First-principles data

## monoclinic ordered Ba0.5Sr0.5SnO2 in P21, No. 4
PBEsol results
excess enthalpy over a mechanical mixture of P21/c BaSnO2 and P21/c SrSnO2: 15.02 meV atom⁻¹